First-principles data

| Formula | Space group | Case | Method | Remark | Formation energy [eV] |
|---|---|---|---|---|---|
| Bi₂LiO₆Ru | P2₁/c, monoclinic | point defect V_Li⁰, 40-atom supercell, referenced to the pure elements | r²SCAN | not the ground state | 3.81 |
| Pb3SnSe3Te | P4mm | neutral Pb vacancy (site 2 of 3), 32-atom cell, from the pure elements | PET-OMat-S (machine-learned potential) | doubtful: it includes the strain energy of another functional's geometry | 1.07 |
| Hf₂NbSi₈Ti | C222, orthorhombic | point defect V_Si⁰ (next to 2 Hf, 9 Si and 3 Ti), 36-atom supercell, referenced to the pure elements | r²SCAN | - | 2.11 |
| AuSr₂ | Pnnm, orthorhombic | point defect Srᵢ⁰, 24-atom cell, Au-rich growth conditions | PET-MAD-S 1.6 (machine-learned potential) | - | 1.35 |
| strontium hafnate | R-3c, rhombohedral | point defect Hf_Sr⁰, 40-atom supercell, referenced to the pure elements | PBEsol | - | 4.45 |
| NbSSe₇W₃ | Pm, monoclinic | point defect V_Se⁰ (site 2 of 7), 24-atom supercell, referenced to the pure elements | HSE06 | doubtful: it includes the strain energy of another functional's geometry | 3.39 |
| Hf3Zr2S9Se | P3m1 | neutral S vacancy (site 2 of 9), 45-atom cell, from the pure elements | r²SCAN+D3(BJ) | - | 3.90 |
| Al₅Fe₃ | P4/mmm, tetragonal | point defect V_Fe⁰ (site 1 of 2), 32-atom cell, Al-rich growth conditions | LDA | doubtful: it includes the strain energy of another functional's geometry | 0.87 |
| Al₂O₅Sn | Cmcm, orthorhombic | point defect V_Al⁰, 48-atom supercell, referenced to the pure elements | r²SCAN+rVV10 | doubtful | 12.90 |
| Al₂Ga₃In₃P₈ | P-4, tetragonal | point defect Ga_In⁰ (site 2 of 2), 32-atom supercell, referenced to the pure elements | r²SCAN+D3(BJ) | - | -0.26 |
| AsCuPd₂ | Fm-3m, cubic | point defect Pd_As⁰, 32-atom supercell, referenced to the pure elements | WC | doubtful: it includes the strain energy of another functional's geometry | 0.16 |
| Ag₂Al₃Cu₂ | R3m, rhombohedral | point defect V_Ag⁰ (next to 9 Ag and 3 Cu), 28-atom supercell, referenced to the pure elements | r²SCAN | - | 0.87 |
| Ga2TeS | - | neutral S vacancy in a sheet, 32-atom cell, from the pure elements | N12 | doubtful: it includes the strain energy of another functional's geometry | 2.66 |
| YScO3 | R-3 | neutral F interstitial, 40-atom cell, from the pure elements | LDA | doubtful: it includes the strain energy of another functional's geometry | -1.24 |
| In4Ga3AlSe8 | P-42m | neutral Se vacancy (next to 2 Ga), 32-atom cell, from the pure elements | PET-MAD-S 1.6 (machine-learned potential) | - | 2.15 |
| ScSe₂Y | P4/mmm, tetragonal | point defect Se_Sc⁰, 32-atom supercell, referenced to the pure elements | LDA | doubtful: it includes the strain energy of another functional's geometry | 0.68 |
| GaY₄Zn₃ | R-3m, rhombohedral | point defect V_Y⁰ (next to 1 Ga and 7 Zn), 32-atom supercell, referenced to the pure elements | HSE06 | doubtful: it includes the strain energy of another functional's geometry | 2.44 |
| AgCuF₆ | P312, trigonal | point defect Oᵢ⁰, 24-atom supercell, referenced to the pure elements | r²SCAN | doubtful | 2.30 |
| Ga5AlPAs5 | Cm | neutral As vacancy (site 4 of 5), 36-atom cell, from the pure elements | r²SCAN+D4 | doubtful: it includes the strain energy of another functional's geometry | 3.96 |
| Cd₂Se₃TeZn₂ | Pm, monoclinic | point defect Cd_Te⁰ (next to 1 Cd and 3 Zn), 32-atom supercell, referenced to the pure elements | MACE-MPA-0 (machine-learned potential) | - | 2.51 |
| Ca₂CuGe₃Pt₄ | P-4m2, tetragonal | point defect V_Ge⁰ (5-fold site), 30-atom supercell, referenced to the pure elements | MACE-MPA-0 (machine-learned potential) | - | 1.58 |
| HfSi₂Ta₂ | P4/mbm, tetragonal | point defect V_Ta⁰, 30-atom supercell, referenced to the pure elements | r²SCAN | - | 3.01 |
| B₄Co₄MgSc | P4/mmm, tetragonal | point defect V_Sc⁰, 40-atom supercell, referenced to the pure elements | r²SCAN | - | 4.42 |
| HfNb₂O₈Ti | Pmm2, orthorhombic | point defect V_Nb⁰ (site 1 of 2), 24-atom supercell, referenced to the pure elements | r²SCAN | - | 4.61 |
| GeMg₃N₈Si₄ | C2, monoclinic | point defect Mg_Si⁰ (site 2 of 3), 32-atom supercell, referenced to the pure elements | r²SCAN+D3(BJ) | doubtful: it includes the strain energy of another functional's geometry | 0.00 |
| BaCs₂S₄Sn₂ | C2/m, monoclinic | point defect V_Cs⁰, 27-atom supercell, referenced to the pure elements | HSE06 | doubtful: it includes the strain energy of another functional's geometry | 2.13 |
| CsTlBr2 | R-3m | neutral Cs-on-Tl antisite, 28-atom cell, from the pure elements | MACE-MPA-0 (machine-learned potential) | - | -1.77 |
| Ge₄Ir₃Pt | Pm, monoclinic | point defect V_Pt⁰, 32-atom supercell, referenced to the pure elements | r²SCAN | - | 1.54 |
| Ga6NP3As2 | Pm | neutral P interstitial, 24-atom cell, from the pure elements | r²SCAN | - | 1.41 |
| Au₂K₃P₂Rb | Pm, monoclinic | point defect V_P⁰ (site 1 of 2), 32-atom supercell, referenced to the pure elements | r²SCAN | - | 2.98 |
| Cd₂CuInSe₄ | Cm, monoclinic | point defect Cu_Cd⁰ (site 1 of 2), 32-atom supercell, referenced to the pure elements | vdW-DF2 | doubtful: it includes the strain energy of another functional's geometry | 0.25 |
| Hf3TaRu4 | P4/mmm | neutral Ru vacancy (14-fold site), 32-atom cell, from the pure elements | r²SCAN | - | 1.96 |